Task: estimate the DFT (r2SCAN) result for ordered Hf0.5Zr0.5O2 (space group No. 88) (+3% equibiaxial strain in (001)).
Answer: relative change in the (001) interplanar spacing -1.050 %

Task: estimate the DFT-PBE result for GaInSc2N4 (space group No. 139) (+1.5% equibiaxial strain in (001)).
Answer: relative change in the (001) interplanar spacing -1.216 %

Q: What does DFT-PBE give for SnSiC2 (space group P-4m2) (+0.8% biaxial strain in the (001) plane)?
A: The relative change in the (001) interplanar spacing is -0.642 %.

Q: What does DFT-PBEsol give for NbTaMgO6 (space group No. 113) (-1.2% equibiaxial strain in (001))?
A: The relative change in the (001) interplanar spacing is 0.799 %.

Q: What does DFT-PBEsol give for PtCoFe6 (space group No. 123) (+1% equibiaxial strain in (001))?
A: The relative change in the (001) interplanar spacing is -1.336 %.

Q: What does DFT-PBEsol give for SrNb2O6 (space group P4/mmm) (+2.25% biaxial strain in the (001) plane)?
A: The relative change in the (001) interplanar spacing is -1.085 %.

Task: estimate the DFT-PBE result for AlNi2Hf2 (space group No. 127) (-0.8% equibiaxial strain in (001)).
Answer: relative change in the (001) interplanar spacing 1.079 %

Task: estimate the DFT-PBEsol result for MgCu3PdV3 (space group No. 99) (-2.4% equibiaxial strain in (001)).
Answer: relative change in the (001) interplanar spacing 3.044 %

Task: estimate the DFT-PBEsol result for NiCoHfSi2 (space group No. 119) (+1.2% equibiaxial strain in (001)).
Answer: relative change in the (001) interplanar spacing -1.198 %

Q: What does DFT (r2SCAN) give for RuHfSr2O6 (space group No. 127) (+2% equibiaxial strain in (001))?
A: The relative change in the (001) interplanar spacing is -1.114 %.

Task: estimate the DFT-PBE result for Co2Fe2N (space group No. 123) (+1.6% equibiaxial strain in (001)).
Answer: relative change in the (001) interplanar spacing -0.984 %

Task: estimate the DFT-PBE result for Al5Cu3Pt2 (space group No. 123) (-1.5% equibiaxial strain in (001)).
Answer: relative change in the (001) interplanar spacing 1.875 %